First-principles data

Formula; Symmetry; System; Method; Remark; Result
amorphous Al2O3 film surface with an areal OH density of 7.2/nm²; -; "reaction O-H* + MoO2Cl2 → O-MoO2Cl* + HCl at a full inhibitor layer of butylphosphonic acid (bound by BuPO3H2 + OH* → PC4H10O3* + H2O; 5.4 per nm²), less one molecule per cell,, 1.11 nm² cell, gas at 10 Pa"; transition-state theory on HSE06-D3(BJ)//r2SCAN+rVV10; "not checked against measurements; a higher saddle may lie on the way; one patch of a glass that a learned potential made; the reference layer relaxed to a lower form; the slab has a lower form; with estimated vibrations"; "lg(r_net / s⁻¹) per site, competing pathways excluded, T = 250 °C 1.3; lg(r_net / s⁻¹) per site, competing pathways excluded, T = 400 °C 0.7; lg(r_net / s⁻¹) per site, competing pathways excluded, T = 550 °C 0.4"
GaInO4Zn; P2/m; substitutional rhodium on the gallium site, with its cations ordered, net spin 2 μB at charge 0 and 1 μB at charge -1; DD-r2SCAN; such values missed their lab check; FWHM at 0 K of the luminescence from hole capture by a centre of charge -1 0.44 eV
gas-phase dissociative electron attachment e⁻ + BuPO3H2 → CH2CH2P(O)(OH)2⁻ (rearranged) + C2H5; -; parent molecule: butylphosphonic acid; CCSD(T)//ωB97X-D3(BJ); not checked against measurements; reaction threshold energy from thermochemistry at 0 K 0.27 eV
aqueous conversion of [Cr(C2H6O7P2)(H2O)4]⁺ (octahedral, quartet, ligand bound by 2 phosphoryl O, protonated at alcohol O and phosphoryl O ×2) to [Cr(C2H6O7P2)(H2O)5]⁺ (octahedral, quartet, ligand bound by 1 phosphoryl O, protonated at alcohol O and phosphoryl O ×2); -; "balanced by liquid water; ligand, in any protonation state: 1-hydroxyethane-1,1-diphosphonate"; r2SCAN-D4/SMD//B3LYP-D4 with no outer waters; not checked against measurements; ΔG°(25 °C) 33.4 kJ/mol
zinc-blende GaAs; F-43m; interstitial Ru; r2SCAN with HSE06 band edges; a lower state may be missing; "ZPL (e⁻ capture at q = +1) 0.79 eV; reorganization energy for electron capture by the q = +1 defect 0.18 eV; average phonon energy for electron capture in charge state +1 21 meV; HR factor S, lower limit (e⁻ capture, charge state +1) 8.9; classical activation energy for non-radiative electron capture by a centre of charge +1 0.49 eV; spectral width of the emission at T = 300 K (e⁻ capture, initial q = +1) 0.24 eV"
dissociative (e,2e) reaction of gas-phase ZrCl4(AsH3) leading to neutral ZrCl3(AsH3) and the Cl⁺ ion; -; -; B2GP-PLYP-D3(BJ)//ωB97X-D3(BJ); not checked against measurements; reaction threshold energy from thermochemistry at 0 K 17.69 eV
W; -; substitutional yttrium dopant; PBEsol; this method missed its lab check; triply degenerate eigenvalue of the elastic dipole tensor (> 0 for dilatation of the crystal) 12.6 eV
HfZrO4; Pc; vacancy of O next to a vacancy of Zr, polar orthorhombic phase, Hf and Zr in alternate (001) planes, charge -3, spin 1/2, on the O site with 1 Hf and 2 Zr at a mean 2.11 Å, about C1 symmetry, nucleus: Hf with 7 O at 2.04 to 2.25 Å, 6.07 Å from the atom with the most spin; r2SCAN on HSE06 geometries; -; net unpaired spin inside the atomic Voronoi polyhedron 0.002 electrons
amorphous Si3N4 with 4.3×10¹⁴ cm⁻² NH2 and 4.3×10¹⁴ cm⁻² NH; -; reaction N-H* + Ru(EtCp)(dmpd) → N-Ru(dmpd)* + EtCpH (Ru(EtCp)(dmpd) = (2,4-dimethylpentadienyl)(ethylcyclopentadienyl)ruthenium), 1.16 nm² cell; HSE06-D3(BJ)//r2SCAN+rVV10; "r2SCAN+rVV10 missed its lab check on barriers; crowded by its periodic images; its edge-sharing tetrahedra may be unusually reactive; one patch of a glass that a learned potential made; the slab has a lower form"; "activation energy from the adsorbed state 2.28 eV; apparent barrier (transition state vs. separated reactants) 1.19 eV"
Ru(EtCp)2 adsorbed on Ru(10-11); -; -; detailed balance with unit sticking on rev-vdW-DF2; this method missed its lab check on binding energies; "log10(k_des/s⁻¹) at 200 °C -0.3; log10(k_des/s⁻¹) at 300 °C 2.8; log10(k_des/s⁻¹) at 400 °C 5.0"
gas-phase ion-pair formation e⁻ + tmeda → CH3NCH2CH2N(CH3)2⁺ (rearranged) + CH3⁻ + e⁻; -; parent molecule: tetramethylethylenediamine; r2SCAN-D4//ωB97X-D3(BJ); not checked against measurements; reaction threshold energy from thermochemistry at 0 K 8.00 eV
GaP; F-43m; twinned slab bounded by two (111) twin boundaries three interplanar spacings apart, both faces together, repeated every 57 Å; HSE06 on r2SCAN geometries; "not checked against measurements; a shift away from the gap comes only from the repetition"; "calculated band-gap shrinkage 0.016 eV; valence-band offset relative to the perfect crystal (positive when the edge is higher) 0.017 eV; CBM shift relative to the perfect crystal 0.001 eV"